DFT results

Compound, Symmetry, System, Theory, Mean outward displacement of first-shell atoms from the defect site [Å], Maximum change in position of a host atom [Å]
In12ScSr3, "P4/mmm, #123", "neutral Sr vacancy (V_{Sr}) (site 2 of 2), 32-atom cell", r2SCAN meta-GGA, -0.167, 0.286
Nb3TiZr2N6, "P3m1, #156", "neutral Zr vacancy (V_{Zr}) (site 2 of 2), 48-atom cell", r2SCAN meta-GGA, 0.053, 0.064
CuY8Te4Se3, "R-3m, #166", "neutral Te vacancy (V_{Te}) (site 2 of 2), 32-atom cell", r2SCAN meta-GGA, -0.101, 0.127
Be2Cd2Zn3S7, Cm, "neutral Be vacancy (site 1 of 2), 42-atom cell", r2SCAN meta-GGA, 0.145, 0.196
RbK2Cu3As2, R-3m, "neutral As vacancy, 32-atom cell", r2SCAN meta-GGA, 0.023, 0.441
Mo5W5V2, "C2/m, #12", "neutral vanadium vacancy (Vac_{V}), 36-atom cell", r2SCAN meta-GGA, -0.018, 0.027
MgLa2Sn9, P4/mmm, "neutral Sn vacancy (site 2 of 4), 24-atom cell", r2SCAN meta-GGA, -0.025, 0.091
VTa3Hf2C6, "C2/m, #12", "neutral C vacancy (Vac_{C}) (next to 3 Hf and 3 Ta), 36-atom cell", r2SCAN meta-GGA, 0.077, 0.125
BaCrNiAs2, I-4m2, "neutral As vacancy, 25-atom cell", DFT (PBEsol), -0.090, 0.252
LiCoSO4F, P-1, "neutral F vacancy, 32-atom cell", r2SCAN meta-GGA, 0.213, 0.470
Pb6MgS7, "P-1, #2", "neutral Pb vacancy (V_{Pb}) (site 2 of 3), 28-atom cell", r2SCAN meta-GGA, 0.093, 0.410
In5AgY3, "P31m, #157", "neutral In vacancy (V_{In}) (12-fold site), 27-atom cell", r2SCAN meta-GGA, -0.036, 0.213